a-SiO2 with a surface OH coverage of 4.1 per nm², tetraisopropoxohafnium adsorbed on a full inhibitor layer of (dimethylamino)trimethylsilane (bound by SiMe3(NMe2) + H* → SiC3H9* + C2H7N; 2.8 per nm²), 1.45 nm² surface unit cell by r²SCAN+rVV10 (remark: one patch of a glass that a learned potential made; the slab has a lower form) → shortest distance from the molecule's Hf to an inhibitor's H 3.04 Å, height of the precursor's Hf above the undisturbed layer's top heavy atom 2.6 Å, net Bader charge of the adsorbed molecule 0.00 e
near-interface Ga dangling bond with three N back-bonds at Si3N4/GaN(1-100), 0.7 Å into the GaN from interface 1, total charge 0, reaction: Ga• + H2 → Ga-H + H by hybrid DFT (HSE06) (remark: one path at one site in one model; a doubtful saddle; no saddle lies above both ends; not checked against measurements) → energy of the transition state relative to the neutral dangling bond alone and H2 in the gas 1.74 eV
gas-phase reaction SeH2 + H2O → SeH(OH) + H2 by CCSD(T)//PBE0-D3(BJ) (remark: not checked against measurements) → reaction enthalpy at 298 K 133.5 kJ/mol
tellurium interstitial embedded in the layer of an unsupported 2H-WTe2 monolayer by hybrid DFT (HSE06) → most stable charge with Fermi level in mid gap 0.00 e, highest stable charge 1 e, lowest stable charge -1 e
Ir (space group Fm-3m), Be on Ir's site at the intrinsic stacking fault on (111) by DFT (r2SCAN) (remark: not checked against measurements) → segregation energy (on the site nearest the fault plane, negative if bound) -0.342 eV
o-Hf0.5Zr0.5O2 (Pca2₁, polar) with 3.12% of O sites vacant and uncompensated, no applied stress, Hf16Zr16O62 quasirandom supercell (one configuration), homogeneous reversal via polar-spacer layer interchange by HSE06 on r²SCAN+rVV10 geometries → theoretical band gap (at the transition state) 2.02 eV
amorphous In-Zn mixed oxide with a molar In-to-Zn ratio of 1:1, O atom (of a hydroxyl; neighbours In at 2.09 Å (which has 5 O), Zn at 2.21 Å (5 O), In at 2.24 Å (6 O); H at 1.005 Å; 1.0 Å from the defect) at interstitial H (charge +1; as a hydroxyl; nearest metals In at 2.5 Å, In at 2.7 Å, In at 2.7 Å, Zn at 2.8 Å and Zn at 2.9 Å) by DFT (r2SCAN) (remark: such values missed their lab check; a learned potential made the glass; includes a lasting rearrangement of the glass; the sign means little, as η is near 1) → quadrupole coupling C_Q of ¹⁷O 4.58 MHz, field-gradient asymmetry η 0.81
Ge (space group Fd-3m), interstitial Cu at the extrinsic stacking fault on (111), charge state +1, relative to its most stable bulk site by PBEsol on rescaled r²SCAN geometries (VASP) (remark: not checked against measurements) → site energy (1.7 Å from the fault's middle, beside 6 Ge) -0.070 eV
an intermediate of the gas-phase ligand exchange MoBr4 + BH3 → MoHBr3 + BH2Br, triplet, with both the old and the new bonds by r²SCAN-D4//ωB97X-D3(BJ) (ωB97X-V for some structures) (remark: not checked against measurements) → enthalpy at 298 K relative to the separated reactants -76.9 kJ/mol
a Ge vacancy near the interface of pseudomorphic Si0.5Ge0.5 on Si(001), 3.5 Å into the Si0.5Ge0.5 from interface 1, at a site bonded to 2 Ge + 2 Si by HISS (remark: one site in one model; shallow levels aren't counted; a nearby site is lower; a lower state of another sort isn't counted) → stable charge with the Fermi level at the VBM of Si0.5Ge0.5 0.00 e, stable charge with the Fermi level at the CBM of Si0.5Ge0.5 -2 e
Mg3Ir intermetallic (space group P6_3/mmc), at the r2SCAN equilibrium geometry by LAK + Boltzmann transport with a constant relaxation time (remark: the same calculation in r2SCAN missed its lab check on Hall coefficients for a constant mean free path) → ordinary weak-field Hall coefficient at 295 K (negative if electron-like) (field along a) 2.04 ×10⁻¹⁰ m³/C, ordinary weak-field Hall coefficient at 295 K (negative if electron-like) (field along c) 4.62 ×10⁻¹⁰ m³/C, ordinary weak-field Hall coefficient at 295 K (negative if electron-like) (averaged over directions) 2.90 ×10⁻¹⁰ m³/C
gaseous Ru(cymene), cymene: p-cymene by ωB97M-V//ωB97X-V (remark: the singlet is spin-contaminated, so the true gap may be twice this) → energy of the singlet relative to the triplet 33.0 kJ/mol
bare Ge(001)-2×1 surface, reaction Si2H6(g) → Si2H5* + H* (dissociative adsorption; Si2H5 goes to the Ge atom and H to the Ga atom) at the two atoms of one dimer (bare Ge and bare Ga), surface cell area 2.56 nm² by transition-state theory on RPBE//r²SCAN+rVV10 (remark: r2SCAN+rVV10 missed its lab check on barriers) → log10 of the rate of crossing the barrier in s⁻¹ (from the gas at 1 Torr, per free site, 300 °C) -6.0, log10 of the rate of crossing the barrier in s⁻¹ (from the gas at 1 Torr, per free site, 400 °C) -4.8, log10 of the rate of crossing the barrier in s⁻¹ (from the gas at 1 Torr, per free site, 500 °C) -3.9
OH⁻-mediated Si–Sn bond scission in the SiGeSn model cluster SiF3-SnH3 in water, microsolvated by 3 extra waters, 1 mol/L etchant, associative route by ωB97M-V/C-PCM//B3LYP-D4 (remark: this method missed its lab check) → Gibbs energy of the fourth intermediate relative to the separated reactants (with the bond broken and a new group on the center, 25 °C) -75.7 kJ/mol, Gibbs energy of the fifth transition state relative to the separated reactants (H transfer, 25 °C) -77.3 kJ/mol, Gibbs energy of the product complex relative to the separated reactants (25 °C) -173.5 kJ/mol
bond-breaking step that turns adsorbed CoH(PF3)3 into adsorbed Co(PF3)3 plus hydrogen adatom on Co/Si-terminated CoSi(100) by rev-vdW-DF2 (remark: this method puts whole depositions too far uphill) → reaction energy (each species adsorbed separately) 0.01 eV
amorphous InGaZnO_x (In/Ga/Zn molar ratio 2/2/1), O atom (bonded to 1 In, 1 Ga and 1 Zn; 3.88 Å from the defect) at interstitial H (charge +1; as a hydroxyl; nearest metals Ga at 2.4 Å, Zn at 2.6 Å, In at 2.7 Å, Ga at 2.8 Å and In at 2.9 Å) by LAK on r²SCAN geometries (remark: such values missed their lab check; a learned potential made the glass) → quadrupole coupling C_Q of ¹⁷O 4.50 MHz
amorphous In-Ga mixed oxide with a molar In-to-Ga ratio of 1:2, O atom (bonded to 2 In and 1 Ga; 3.03 Å from the defect) at interstitial H (charge +1; as a hydroxyl; nearest metals Ga at 2.5 Å, In at 2.6 Å, In at 2.6 Å, In at 2.9 Å and In at 2.9 Å) by HSE06 on r²SCAN geometries (remark: such values missed their lab check; a learned potential made the glass; includes a lasting rearrangement of the glass) → quadrupole coupling C_Q of ¹⁷O 5.05 MHz
clean Cu(111), ordered monolayer of the carboxylic acid C9H18O2 (R-COOH → RCOO* + ½ H2, R = octyl), 5.21 molecules/nm², 2 per cell by rev-vdW-DF2 → number of gauche bonds in the tails 0 per cell, mean number of bonds to the surface 2 per molecule, mean bond length from the molecule's O to the surface's Cu 2.00 Å
α-Al2O3(0001), hydroxylated, 15.3 bridging OH groups/nm², reaction O-H* + HfI4 → O-HfI3* + HI (first ligand exchange), surface cell area 1.37 nm² by RPBE//r²SCAN+rVV10 (remark: r2SCAN+rVV10 missed its lab check on barriers; a lower path may exist) → transition-state energy (relative to the separated reactants) 0.90 eV, reverse barrier (from the adsorbed products) 1.07 eV
reaction Ti(cyclo[CCHCHCHCH])* → Ti* + cyclo[CCHCHCHCH]* on Si-terminated C54-TiSi2(111) precovered with 8.8 Si per nm², 1.36 nm² surface supercell by harmonic transition-state theory on rev-vdW-DF2 (remark: this method missed its lab check on clean surfaces' barriers; the surface itself rearranges; the saddle is mainly another motion than the bond's breaking) → log10 of the forward rate constant in s⁻¹ (200 °C) -16.6, log10 of the forward rate constant in s⁻¹ (300 °C) -11.3, log10 of the forward rate constant in s⁻¹ (400 °C) -7.6, log10 of the backward rate constant in s⁻¹ (300 °C, per site at unit coverages) 4.6
polar orthorhombic (Pca21) HfO2 with Ca on 6.25% of the cation sites and compensating vacancies on 3.12% of the O sites, ε_biax = +2%, (001) film, one Hf30Ca2O62 SQS, monodomain, axes: 1 long, 3 along P (P = 0 in fluorite) by DFT (r2SCAN) (remark: not checked against measurements) → piezoelectric constant e33 -1.86 C/m², piezoelectric constant e31 -3.24 C/m², piezoelectric constant e32 -2.02 C/m², piezoelectric constant e15 -0.69 C/m², piezoelectric constant e24 0.25 C/m²
substitutional nitrogen impurity (N_O) in amorphous In-Ga-Zn-O of composition In:Ga:Zn = 2:1:2, O site, originally CN = 3 with r(O–Ga) = 1.82, 1.85 Å and r(O–Zn) = 1.98 Å by HISS (remark: a learned potential made the glass; not checked against measurements, and a related check on crystals missed; a single hole may be bound too weakly; one site in one model) → transition level below conduction band (+1/0) 1.12 eV, transition level below conduction band (0/-1) 0.95 eV, transition level above valence band (+1/0) 2.03 eV, transition level above valence band (0/-1) 2.20 eV
dissociative (e,2e) reaction of gas-phase CoCl2(NH3) leading to neutral CoCl(NH3) and the Cl⁺ ion by r²SCAN-D4//ωB97X-D3(BJ) (remark: not checked against measurements) → thermochemical threshold energy at 0 K 16.67 eV
clean W(110), ordered monolayer of the thiol C11H22S (R-SH → RS* + ½ H2, R = undec-10-enyl), 3.54 molecules/nm², 1 per cell by BEEF-vdW on rev-vdW-DF2 geometries (remark: not checked against measurements) → reaction energy per molecule (from the uncoated surface and the gas, negative if favourable) -2.86 eV, work function of the uncoated surface 5.05 eV
Ni3Sn2 intermetallic (space group Pnma), r2SCAN-optimized geometry with lattice parameters b < a < c by hybrid DFT (HSE06) → product ρλ of resistivity and mean free path (constant mean free path, along a) 9.89 ×10⁻¹⁶ Ω m², product ρλ of resistivity and mean free path (constant mean free path, along b) 16.2 ×10⁻¹⁶ Ω m², product ρλ of resistivity and mean free path (constant mean free path, along c) 19.3 ×10⁻¹⁶ Ω m², product ρλ of resistivity and mean free path (constant mean free path, from the conductivity's mean over directions) 14.0 ×10⁻¹⁶ Ω m²
one Y atom on free-standing monolayer h-BN with a six-atom hole (one ring), where it lands by r²SCAN+rVV10 (remark: this method missed its lab check) → distance from the sheet's mid-plane 0.00 Å
amorphous In-Ga-Zn oxide (In:Ga:Zn = 3:1:2), O atom (bonded to 4 In at 2.14 to 2.31 Å), defect-free, quenched sample 1 by r²SCAN with semicore states (remark: such values missed their lab check; a learned potential made the glass; the sign means little, as η is near 1) → quadrupole coupling C_Q of ¹⁷O 2.35 MHz
indium gallium zinc oxide (InGaZnO4) (space group P2/m), N_O-N_O, Ga and Zn ordered in rows, charge +1, Ci but nearly C2h symmetry, atom: one of the defect's two N, with 1 N, 1 Ga and 2 Zn as neighbours by DFT (r2SCAN) (remark: the defect has a further local mode, which wasn't calculated) → single-atom (Einstein) wavenumber (stiffest axis, with all other atoms held) 789 cm-1, single-atom (Einstein) wavenumber (middle axis, with all other atoms held) 636 cm-1, single-atom (Einstein) wavenumber (softest axis, with all other atoms held) 352 cm-1
H-transfer step from adsorbed CH2OH to the Mo(110) surface, CH2OH* → HCHO* + H* by optB88-vdW//rev-vdW-DF2 (remark: the same calculation in rev-vdW-DF2 missed its lab check) → activation barrier from the adsorbed reactant 0.70 eV
clean TiN(100), reaction Mo(PhEt)2 → Mo(PhEt)* + PhEt* (Mo(PhEt)2 = bis(ethylbenzene)molybdenum) at a full inhibitor layer of acetylacetone (enol) (bound by Hacac → C5H7O2* + ½ H2; 3.4 per nm²), 1.78 nm² surface unit cell by optB88-vdW//r²SCAN+rVV10 (remark: not checked against measurements; a surface atom is drawn up, over an unknown barrier; from a constrained structure, not a true saddle) → transition-state energy (relative to the separated reactants) 7.08 eV, activation barrier (from the adsorbed state) 7.96 eV, shift of the transition-state energy by the inhibitor (inhibited less uninhibited surface, each at its best site) 7.24 eV
MoSi2(110)/w-AlN(0001)/MoSi2(110) heterostructure under short-circuit boundary conditions, 8 cation planes thick, tetragonal MoSi2 strained to fit the film, abrupt single-domain model, polarized from bottom to top, with one N moved from the film's outermost layer into the electrode at the top interface, one per 75 Å², neutral cell, planes counted from the interface that the polarization points away from by r²SCAN+rVV10 (remark: not checked against measurements; an electrode reconstructed) → density of states at the Fermi level in cation plane 1 0.0039 per eV per cation, density of states at the Fermi level in cation plane 2 0.00032 per eV per cation, density of states at the Fermi level in cation plane 3 4.1e-05 per eV per cation, density of states at the Fermi level in cation plane 4 9.6e-06 per eV per cation, density of states at the Fermi level in cation plane 5 3.9e-05 per eV per cation, density of states at the Fermi level in cation plane 6 0.00052 per eV per cation
amorphous InGaZnO_x (In/Ga/Zn molar ratio 4/1/1), O atom (bonded to 1 In, 1 Ga and 1 Zn at 1.83 to 2.12 Å), defect-free, melt-quenched sample 1 by HSE06 on r²SCAN geometries (remark: such values missed their lab check; a learned potential made the glass) → quadrupole coupling C_Q of ¹⁷O 4.83 MHz